DFT results

DFT (r2SCAN) run on indium monophosphide (InP) (#216), ordered alloy formed by replacing 1 out of every 8 P atoms with C, F-43m In8P7C cell, zero net charge, [111] tensile loading, transverse and shear stresses relaxed finished: min. In-P distance at max. stress (neighbors defined at zero strain) = 2.56 Å, length of the longest original In–P bond at the stress maximum = 3.04 Å, min. In-C distance at max. stress (neighbors defined at zero strain) = 2.25 Å, length of the longest original In–C bond at the stress maximum = 2.41 Å